{"formula": "gas-phase reaction C6H5NH2 + cyclo[OSiH2OSiH2OSiH2] → C6H5NHSiH2OSiH2OSiH2OH", "case": "second reactant: a molecular model of a siloxane ring of three Si; surface modeled: silica", "xc": "ωB97X-D3(BJ)", "H···N distance for the cleaved bond in the product [angstrom]": 4.04, "MBO(H···N) for the cleaved bond in the product": 0.00, "d(H–O) of the new bond in the product [angstrom]": 0.97, "Mayer's bond order for the new hydrogen-oxygen bond in the reaction product": 0.91, "d(Si–N) of the new bond in the product [angstrom]": 1.73, "Mayer's bond order for the new silicon-nitrogen bond in the reaction product": 1.10}